compound, space group, theory, remark, result
HfNiP, "P6_3/mmc, no. 194", PBEsol, -, phonon-limited basal-plane resistivity at 300 K 38.34 uOhm cm; 300 K lattice-scattering resistivity along c 31.82 uOhm cm; λ 0.582; electron mean free path λ (300 K) 3.663 nm
BaMg2Zn, "R3m, no. 160", HSE06, doubtful: it includes the strain energy of another functional's geometry, enthalpy of formation -0.07 eV per atom